DFT results

Task: estimate the MACE-MPA-0 (machine-learned potential) result for ScInN2 in R-3m (remark: without LO-TO splitting).
Answer: top optical phonon 555 cm⁻¹